formula, system, method, remark, result
gaseous OCH2CF3, "name: 2,2,2-trifluoroethoxyl radical", ωB97M-V//ωB97X-D3(BJ), not checked against measurements, vertical ionization potential 11.55 eV; adiabatic ionisation potential (AIP) for forming the rearranged cation 7.79 eV; vertical electron affinity 2.24 eV; vertical detachment energy (VDE) of the anion 2.65 eV
gaseous ZrCl4(OH2), name: aquatetrachlorozirconium, ωB97M-V//ωB97X-D3(BJ), not checked against measurements, vertical ionization potential 11.27 eV; adiabatic ionization potential 10.17 eV; vertical electron affinity 0.94 eV; adiabatic electron affinity EA_ad 1.53 eV; vertical detachment energy (VDE) of the anion 2.12 eV
gaseous SiH2(CF3), name: dihydrido(trifluoromethyl)silicon, B2GP-PLYP-D3(BJ)//ωB97X-D3(BJ), not checked against measurements, vertical ionization potential 9.49 eV; adiabatic ionisation potential (AIP) for forming the rearranged cation 6.63 eV; vertical electron affinity 1.47 eV; vertical detachment energy (VDE) of the anion 2.74 eV
gaseous SiMe(vinyl), name: methyl(vinyl)silicon, PBE0-D3(BJ)//ωB97X-D3(BJ), not checked against measurements, vertical ionization potential 8.00 eV; adiabatic ionization potential 7.52 eV; vertical electron affinity 0.67 eV; adiabatic electron affinity EA_ad 0.86 eV; vertical detachment energy (VDE) of the anion 0.98 eV
gaseous AlF3(NHMe2), name: (dimethylamine)trifluoroaluminium, PBE0-D3(BJ)//ωB97X-D3(BJ), not checked against measurements, vertical ionization potential 11.90 eV; adiabatic ionization energy (cation is a weakly bound complex of fragments) 9.53 eV
gaseous Pd(allyl)F, name: (allyl)fluoropalladium, ωB97M-V//ωB97X-D3(BJ), not checked against measurements, vertical ionization potential 9.12 eV; adiabatic ionization potential 8.81 eV; vertical electron affinity 0.75 eV; adiabatic electron affinity EA_ad 1.31 eV; vertical detachment energy (VDE) of the anion 1.67 eV
gaseous As(OEt)2, name: diethoxoarsenic, r²SCAN-D4//ωB97X-D3(BJ), not checked against measurements, vertical ionization potential 7.62 eV; adiabatic ionization potential 6.72 eV; vertical electron affinity 0.56 eV; adiabatic electron affinity EA_ad 0.90 eV; vertical detachment energy (VDE) of the anion 1.13 eV
gaseous BMe2(NCO), name: (isocyanato)dimethylborane, PBE0-D3(BJ)//ωB97X-D3(BJ), not checked against measurements, vertical ionization potential 10.17 eV; adiabatic ionization potential 9.71 eV
gaseous SiMe3(NHtBu), name: (tert-butylamino)trimethylsilane, r²SCAN-D4//ωB97X-D3(BJ), not checked against measurements, vertical ionization potential 7.92 eV; adiabatic ionization potential 7.56 eV
gaseous SiHBr2I, name: dibromoiodosilane, ωB97M-V//ωB97X-D3(BJ), -, vertical ionization potential 9.95 eV; adiabatic ionization potential 9.66 eV
gaseous Mo(NtBu)2(OH)2, name: bis(tert-butylimido)dihydroxomolybdenum, PBE0-D3(BJ)//ωB97X-D3(BJ), not checked against measurements, vertical ionization potential 8.27 eV; adiabatic ionization potential 7.41 eV; adiabatic electron affinity EA_ad 0.70 eV; vertical detachment energy (VDE) of the anion 1.83 eV
gaseous (SiMeCl2)2, "name: 1,1,2,2-tetrachloro-1,2-dimethyldisilane", PBE0-D3(BJ)//ωB97X-D3(BJ), -, vertical ionization potential 9.54 eV; adiabatic ionization potential 8.89 eV
gaseous Si(nPr)(OMe)2, name: dimethoxo(propyl)silicon, PBE0-D3(BJ)//ωB97X-D3(BJ), not checked against measurements, vertical ionization potential 7.14 eV; adiabatic ionization potential 5.82 eV; vertical electron affinity 0.29 eV; adiabatic electron affinity EA_ad 1.07 eV; vertical detachment energy (VDE) of the anion 1.79 eV
gaseous CuCp(PH3), name: (cyclopentadienyl)(phosphine)copper, B2GP-PLYP-D3(BJ)//ωB97X-D3(BJ), not checked against measurements, vertical ionization potential 7.47 eV; adiabatic ionization potential 7.31 eV
gaseous Sb(SiH3)2, name: bis(silyl)antimony, ωB97M-V//ωB97X-D3(BJ), not checked against measurements, vertical ionization potential 8.20 eV; adiabatic ionization potential 7.96 eV; vertical electron affinity 1.87 eV; adiabatic electron affinity EA_ad 2.04 eV; vertical detachment energy (VDE) of the anion 2.19 eV
gaseous Mo(O)H2, name: dihydridooxomolybdenum, B2GP-PLYP-D3(BJ)//ωB97X-D3(BJ), not checked against measurements, vertical ionization potential 9.45 eV; adiabatic ionization potential 8.16 eV; vertical electron affinity 1.23 eV
gaseous SnMe3(CH2Ph), name: (benzyl)trimethyltin, ωB97M-V//ωB97X-D3(BJ), not checked against measurements, vertical ionization potential 8.02 eV; adiabatic ionization potential 7.46 eV
gaseous MoOS2, name: oxodisulfidomolybdenum, B2GP-PLYP-D3(BJ)//ωB97X-D3(BJ), not checked against measurements; spin-contaminated, vertical ionization potential 9.62 eV
gaseous IrMe, name: methyliridium, PBE0-D3(BJ)//ωB97X-D3(BJ), not checked against measurements, vertical ionization potential 8.23 eV; adiabatic ionization potential 8.21 eV; vertical electron affinity 1.02 eV; adiabatic electron affinity EA_ad 1.08 eV; vertical detachment energy (VDE) of the anion 1.07 eV
gaseous TeOCl, name: chlorooxotellurium, r²SCAN-D4//ωB97X-D3(BJ), not checked against measurements, vertical ionization potential 9.18 eV; adiabatic ionization potential 9.18 eV; vertical electron affinity 1.77 eV
gaseous GaBr3, name: gallium tribromide, PBE0-D3(BJ)//ωB97X-D3(BJ), -, vertical ionization potential 10.44 eV
gaseous BCl(NMe2)2, name: chlorobis(dimethylamino)borane, B2GP-PLYP-D3(BJ)//ωB97X-D3(BJ), -, vertical ionization potential 8.13 eV
gaseous Ru(allyl), name: (allyl)ruthenium, B2GP-PLYP-D3(BJ)//ωB97X-D3(BJ), not checked against measurements, vertical ionization potential 6.71 eV; adiabatic ionization potential 6.63 eV
gaseous Ru(dmbd)(CO)2, "name: dicarbonyl(2,3-dimethylbutadiene)ruthenium", ωB97M-V//ωB97X-D3(BJ), not checked against measurements, vertical ionization potential 7.82 eV; adiabatic ionization potential 6.72 eV; vertical electron affinity 0.85 eV; adiabatic electron affinity EA_ad 1.14 eV; vertical detachment energy (VDE) of the anion 1.46 eV
gaseous ZnCl2(AsH3), name: (arsine)dichlorozinc, B2GP-PLYP-D3(BJ)//ωB97X-D3(BJ), not checked against measurements, vertical ionization potential 10.28 eV; vertical electron affinity 0.14 eV; adiabatic electron affinity EA_ad 0.86 eV; vertical detachment energy (VDE) of the anion 2.25 eV
gaseous GeMe(SiH3), name: methyl(silyl)germanium, ωB97M-V//ωB97X-D3(BJ), not checked against measurements, vertical ionization potential 8.21 eV; adiabatic ionization potential 7.67 eV; vertical electron affinity 1.09 eV; adiabatic electron affinity EA_ad 1.25 eV; vertical detachment energy (VDE) of the anion 1.34 eV
gaseous GaF, name: gallium monofluoride, CCSD(T)//ωB97X-D3(BJ), -, vertical ionization potential 10.73 eV
gaseous Ni(CO)2(OH2), name: aquadicarbonylnickel, CCSD(T)//ωB97X-D3(BJ), not checked against measurements; a large triples correction, vertical ionization potential 7.74 eV; adiabatic ionization potential 7.16 eV
gaseous SnMe2Br, name: bromodimethyltin, PBE0-D3(BJ)//ωB97X-D3(BJ), not checked against measurements, vertical ionization potential 7.78 eV; adiabatic ionization potential 6.89 eV; vertical electron affinity 1.57 eV; adiabatic electron affinity EA_ad 2.27 eV; vertical detachment energy (VDE) of the anion 2.68 eV
gaseous CrO2F, name: fluorodioxochromium, ωB97M-V//ωB97X-D3(BJ), "not checked against measurements; unsure, as CCSD(T) disagrees; the double hybrid and the other functionals disagree", vertical ionization potential 11.54 eV; adiabatic ionization potential 11.20 eV
gaseous AlCl(OMe), name: chloro(methoxo)aluminium, B2GP-PLYP-D3(BJ)//ωB97X-D3(BJ), not checked against measurements, vertical ionization potential 8.59 eV; adiabatic ionization potential 7.28 eV; vertical electron affinity 1.37 eV; adiabatic electron affinity EA_ad 1.85 eV; vertical detachment energy (VDE) of the anion 2.34 eV
gaseous Ga(NMe2), name: (dimethylamido)gallium, B2GP-PLYP-D3(BJ)//ωB97X-D3(BJ), -, vertical ionization potential 7.98 eV